Simulation summary

crystal & space group & method & lowest zone-centre optic mode frequency (negative when imaginary) [cm^-1] \\
\hline
MgCd2Se3 & I-4m2 & DFT-PBE & 41.13 \\
ordered ZrSn$_{0.5}$Si$_{0.5}$O$_{4}$ & Pmmm & SevenNet-0 (machine-learned potential) & -197.9 \\